Within hybrid DFT (HSE06), a slab cut parallel to the (10-10) plane of intermetallic Hf3RhPd2Al3 (thickness t ≈ 12 Å (ordered-cell indices), Li substitution at the outermost Pd sites) is found to have a work function φ of 3.57 eV.
The (100) surface of Sc4AsTe3 (space group I4/mmm) (14.2 Å film) was studied in hybrid DFT (HSE06), where its work function φ equals 3.14 eV.
a (001)-oriented bct elemental tin surface (space group I4/mmm) (11.8 Å thin film) was studied in DFT (r2SCAN), where its work function φ equals 4.20 eV. Experiment gives Sn (A5, I41/amd) a work function of 4.31 eV (photoelectric).
Within DFT (PBEsol), a (110)-oriented tetragonal intermetallic FePd2Au surface (space group P4/mmm) (3.9 Å thin film) is found to have a work function φ of 5.10 eV.